PET-MAD-S 1.6 (machine-learned potential) gives a neutral vacancy on the Si sublattice (next to 4 Ge) in trigonal SnSi2CGe2 (space group P3m1, no. 156) (24-atom host supercell, chemical potentials taken from the elemental phases) a defect formation enthalpy ΔH_f of 2.53 eV.
r2SCAN meta-GGA gives F on the O site (next to 2 Ti) in trigonal Ba3TaTi2O9 (space group P-3m1, no. 164) (1 of 18 replaced) a DOS within ~0.4 eV of E_F of 0.271 states/eV per atom.
DFT (PBE) gives a (11-20)-cut slab of CdGeN2 (~8 Å thick, indexed on the ordered crystal's axes, outermost Cd replaced by Pb) an E_vac − E_VBM of 4.54 eV.
rev-vdW-DF2 predicts that rhombohedral ZrTa4C5 (space group R-3m, no. 166) has a DOS within ~0.4 eV of E_F of 0.276 states/eV per atom.
SevenNet-0 (machine-learned potential) predicts that a neutral vacancy on the N sublattice in hexagonal ScTaN2 (space group P6_3/mmc, no. 194) (32-atom host supercell, chemical potentials taken from the elemental phases) has a defect formation enthalpy ΔH_f of 3.65 eV.
DFT (PBEsol) gives neutral Nb on the Mo site in orthorhombic NbMoB4 (space group Pmmm, no. 47) (periodic cell with 24 atoms) an average outward relaxation of the first-neighbor shell around the defect of 0.007 Å and a maximum change in position of a host atom of 0.008 Å.
DFT (PBEsol) gives the (001) surface of lautite (CuAsS) (space group Pnma, no. 62) (10.7 Å slab) a calculated energy gap of 0.00 eV.
DFT-LDA predicts that the (11-20) surface of GaAl2As3 (space group P3m1) (8.0 Å film) has an electron affinity χ of 4.37 eV.
SevenNet-l3i5 (machine-learned potential) predicts that a neutral vacancy on the Ti sublattice in monoclinic TiSiN2O (space group Cc, no. 9) (40-atom host supercell, chemical potentials taken from the elemental phases) has a defect formation enthalpy ΔH_f of 11.71 eV.
HSE06@PBE gives the (11-20) surface of hexagonal La2O2S (space group P-3m1) (8.0 Å film) an electron affinity χ of 1.13 eV.
rVV10 gives YScInN3 (space group Imm2) a conduction-band effective mass of 0.41 m0.
WC predicts that Li on the Na site in Cs2NaInF6 double perovskite (1 of 4 replaced) (remark: doubtful: it includes the strain energy of another functional's geometry) has a ΔE_sub of 0.15 eV.
PBE+D4 gives the (100) surface of SrSi (space group Cmcm) (9.4 Å film) a vacuum work function of 3.22 eV.
LAK gives the (100) surface of monoclinic SnSi3 (space group C2/m, no. 12) (9.9 Å slab, dangling bonds saturated with H) an electron affinity χ of 3.37 eV.
PBE+D3 predicts that the (11-20) surface of rhombohedral CdSnPSb (space group R3m, no. 160) (4.4 Å slab) (remark: doubtful: it includes the strain energy of another functional's geometry) has a surface energy per unit area of 0.52 J m-2.
DFT (PBE) predicts that In on the Ga site in zinc-blende GaP (space group F-43m, no. 216) (1 of 16 replaced) has a cell parameter a of 5.533 Å, an average distance from the dopant site to its 4 nearest neighbors of 2.531 Å and a per-atom volume change ΔV/V_0 of 1.571 %.
DFT-LDA predicts that a neutral vacancy on the O sublattice (site 1 of 4) in monoclinic GeSiO4 (space group Pc, no. 7) (periodic cell with 24 atoms) has an average outward relaxation of the first-neighbor shell around the defect of -0.265 Å and a maximum change in position of a host atom of 0.709 Å.
PBE0@PBE gives the (0001) surface of alpha-quartz GeO2 (5.7 Å slab) a calculated energy gap of 4.38 eV. As measured, bulk GeO2 (hexagonal, quartz type, P3121) has a band gap of 6.6 eV.
PBE+D3(BJ) gives As substituting for S (site 1 of 4) in HfSnS4 (space group P3m1) (1 in 16) a cell parameter a of 3.638 Å, a unit-cell edge length c of 11.53 Å, an average distance from the dopant site to its 3 nearest neighbors of 2.679 Å and a per-atom volume change ΔV/V_0 of -0.991 %.
DFT (PBE) predicts that the (100) surface of rutile VO2 (space group P42/mnm) (6.9 Å film) (remark: doubtful) has a vacuum work function of 5.39 eV. In the lab, VO2 (P21/c) shows a work function of 4.81 eV.
DFT (PBE) gives the neutral Si self-interstitial in fluorite-type CoSi2 (periodic cell with 24 atoms) a DOS within ~0.4 eV of E_F of 0.225 states/eV per atom.
PW91 gives trigonal Cu3In2GaS3Se3 (space group P31m, no. 157) (remark: doubtful: it includes the strain energy of another functional's geometry) a heat of formation of -0.41 eV/atom.
PBE+D3(BJ) gives a sheet of TiSnS4 (space group P2/m) (2 layers) (remark: doubtful) a vacuum work function of 6.37 eV.
r2SCAN meta-GGA predicts that Zr (space group Fm-3m) has a DOS within ~0.2 eV of E_F of 1.417 states/eV per atom and a mean carrier speed at the Fermi energy of 4.952 10⁵ m/s.
DFT (PBEsol) predicts that tetragonal Hf8N5 (space group P-4m2, no. 115) has a DOS within ~0.4 eV of E_F of 0.444 states/eV per atom.
LDA+U gives V substituting for Si (site 1 of 2) in BiSi2NbO8 (space group I-4m2) (1 in 6) a total magnetic moment per cell of 1.001 μB and a maximum local spin moment of 0.565 μB.
WC gives Br substituting for S (4-fold site) in a sheet of CaBiS2F (25% Br) (remark: doubtful) a vacuum work function of 5.79 eV.
r²SCAN+D3(BJ) predicts that the (001) surface of stranskiite (CuZn2As2O8) (6.3 Å slab) has an electron affinity χ of 6.16 eV.
MACE-MPA-0+D3(BJ) (machine-learned potential) predicts that the (001) surface of orthorhombic Sb2O3 (space group Pccn, no. 56) (10.8 Å slab) has a surface energy per unit area of 0.88 J m-2.
r2SCAN meta-GGA gives the (110) surface of tetragonal Al2Pd3 (space group I4/mmm, no. 139) (8.7 Å slab) (remark: doubtful) a DOS within ~0.2 eV of E_F of 0.303 states/eV per atom.
r²SCAN+rVV10 gives cubic LaB6 (space group Pm-3m, no. 221) a DOS within ~0.2 eV of E_F of 0.121 states/eV per atom.
DFT-LDA predicts that the (11-20) surface of hexagonal TaNbN2 (space group P-6m2, no. 187) (8.9 Å slab) (remark: doubtful: it includes the strain energy of another functional's geometry) has a surface energy per unit area of 3.63 J m-2.